Calculated properties

Compound; Case; Theory; Remark; Result
InGaAs2 (001) [zincblende (100)]/CuScO2 (11-20) stack; -; r2SCAN+rVV10; -; "ideal work of separation (W_sep) 1.06 J m-2; shortest interatomic distance across the interface 1.96 angstrom; interface dipole (ID) 1.67 eV"
crystalline AlIr–amorphous HfO2 interface; -; DFT (r2SCAN); "a learned potential made the glass; this method failed its lab check"; effective work function 3.972 eV
Bi2O2Se (112)/BaO2 (110) heterojunction; -; r2SCAN+rVV10 with HSE06 band edges; -; valence band offset (Bi2O2Se relative to BaO2) 0.53 eV
K0.5Ag0.5Nb0.5Sb0.5O3–SrTiO3 heterointerface, strained to KTaO3 (001); -; a dielectric-dependent hybrid + spin-orbit coupling; this method failed a lab check: barrier for electrons; conduction band offset (SrTiO3 relative to K0.5Ag0.5Nb0.5Sb0.5O3) -0.473 eV
Ga substituting for Si at the CoSi2(110)/Si(110) interface; 1.59×10¹⁴ per cm²; hybrid DFT (HSE06); "an idealized interface; the same calculation in r2SCAN failed its lab check"; "electron SBH 0.62 eV; Φ_Bp 0.53 eV"
ZnSe (110)/RbO (011) stack; -; r2SCAN+rVV10; -; "ideal work of separation (W_sep) 0.20 J m-2; shortest interatomic distance across the interface 3.36 angstrom; interface dipole (ID) 1.70 eV"
TiSi2/AlP (110); -; DFT (r2SCAN); -; specific interface energy γ_i 1.50 J m-2
Cd3Tl on amorphous ZrO2; -; DFT (r2SCAN); "a learned potential made the glass; this method failed a lab check: effective work function on HfO₂"; effective work function 3.904 eV
TiSi on 4H-SiC(000-1); -; DFT (r2SCAN); -; specific interface energy γ_i 1.87 J m-2
cubic LaAlO3 (110)/Xe (110) stack; -; r2SCAN+rVV10; -; "ideal work of separation (W_sep) 0.16 J m-2; shortest interatomic distance across the interface 3.45 angstrom; interface dipole (ID) 0.40 eV"
Rh2Ge/BAs (001); -; DFT (r2SCAN); -; specific interface energy γ_i 0.75 J m-2
In (101)/RbGeI3 (110) interface; -; r2SCAN+rVV10 with HSE06 band edges; this method failed a lab check: a barrier's change between two metals on one substrate; "electron Schottky barrier 0.10 eV; hole Schottky barrier 0.26 eV"